Computed values

When monoclinic ErHoTl2Se4 (space group P2/m) is calculated with r²SCAN+rVV10, the electron density of states mass is 2.4 m_e, the effective density of conduction states at 300 K is 9.3e+19 per cm³, the distance to the next conduction band is 0.00 eV, the hole mass is 0.28 m_e, the hole density of states mass is 0.31 m_e and the effective density of valence states at 300 K is 4.3e+18 per cm³. We ran r²SCAN+rVV10 on monoclinic ordered Ba3BiSb0.5As0.5 (space group P21/c) and found that its electron density of states mass is 0.21 m_e, its effective density of conduction states at 300 K is 2.4e+18 per cm³, its distance to the next conduction band is 0.57 eV, its hole mass is 3.3 m_e, its hole density of states mass is 6.5 m_e and its effective density of valence states at 300 K is 4.2e+20 per cm³. We ran r²SCAN+rVV10 on BaTmAuTe3 (space group Cmcm) and found that its electron density of states mass is 0.95 m_e, its effective density of conduction states at 300 K is 2.3e+19 per cm³, its distance to the next conduction band is 0.11 eV, its hole mass is 0.37 m_e, its hole density of states mass is 0.45 m_e and its effective density of valence states at 300 K is 7.6e+18 per cm³. When monoclinic Mg4NF5 (space group C2/m) is calculated with r²SCAN, the electron density of states mass is 0.47 m_e, the effective density of conduction states at 300 K is 8.1e+18 per cm³, the distance to the next conduction band is 3.23 eV, the hole mass is 1.1 m_e, the hole density of states mass is 8.7 m_e and the effective density of valence states at 300 K is 6.4e+20 per cm³. When monoclinic Sn2SiS4 (space group P21/c) is calculated with r²SCAN+rVV10, the electron density of states mass is 1.3 m_e, the effective density of conduction states at 300 K is 3.5e+19 per cm³, the distance to the next conduction band is 0.13 eV, the hole mass is 1.9 m_e, the hole density of states mass is 3.2 m_e and the effective density of valence states at 300 K is 1.5e+20 per cm³. When orthorhombic PN4H8Cl (space group Pbcn) is calculated with r²SCAN+rVV10, the electron density of states mass is 0.48 m_e, the effective density of conduction states at 300 K is 8.4e+18 per cm³, the distance to the next conduction band is 0.51 eV, the hole mass is 7.2 m_e, the hole density of states mass is 6.8 m_e and the effective density of valence states at 300 K is 4.4e+20 per cm³. When Na2YInBr6 (space group R3) is calculated with r²SCAN+rVV10, the electron density of states mass is 8.0 m_e, the effective density of conduction states at 300 K is 5.7e+20 per cm³, the distance to the next conduction band is 0.02 eV, the hole mass is 3.5 m_e, the hole density of states mass is 3.8 m_e and the effective density of valence states at 300 K is 1.8e+20 per cm³. When BaAl2Se2S2 (space group Cccm) is calculated with r²SCAN+rVV10, the electron density of states mass is 0.77 m_e, the effective density of conduction states at 300 K is 1.7e+19 per cm³, the distance to the next conduction band is 0.26 eV, the hole mass is 0.93 m_e, the hole density of states mass is 2.0 m_e and the effective density of valence states at 300 K is 7e+19 per cm³. When orthorhombic Sr4As3 (space group Pbam) is calculated with r²SCAN+rVV10, the electron density of states mass is 1.1 m_e, the effective density of conduction states at 300 K is 2.8e+19 per cm³, the distance to the next conduction band is 0.00 eV, the hole mass is 0.84 m_e, the hole density of states mass is 0.92 m_e and the effective density of valence states at 300 K is 2.2e+19 per cm³. We ran r²SCAN on rhombohedral YLiSe2 (space group R-3m) and found that its electron density of states mass is 1.2 m_e, its effective density of conduction states at 300 K is 3.3e+19 per cm³, its distance to the next conduction band is 2.49 eV, its hole mass is 0.78 m_e, its hole density of states mass is 2.1 m_e and its effective density of valence states at 300 K is 7.5e+19 per cm³. We ran r²SCAN+rVV10 on tetragonal SnBeK2Se4 (space group I-4) and found that its electron density of states mass is 0.43 m_e, its effective density of conduction states at 300 K is 7.2e+18 per cm³, its distance to the next conduction band is 1.36 eV, its hole mass is 0.69 m_e, its hole density of states mass is 0.70 m_e and its effective density of valence states at 300 K is 1.5e+19 per cm³. When tetragonal Na2KAsS4 (space group I-42m) is calculated with r²SCAN+rVV10, the electron density of states mass is 0.74 m_e, the effective density of conduction states at 300 K is 1.6e+19 per cm³, the distance to the next conduction band is 2.31 eV, the hole mass is 2.1 m_e, the hole density of states mass is 3.7 m_e and the effective density of valence states at 300 K is 1.8e+20 per cm³.